Computed values

Q: What does rev-vdW-DF2 give for neutral W on the Ru site (WRu) (site 1 of 3) in WMo2Ru5 in Fmm2 (32-atom supercell, elemental reference states) (remark: doubtful: it includes the strain energy of another functional's geometry)?
A: The defect formation enthalpy ΔH_f is 0.88 eV.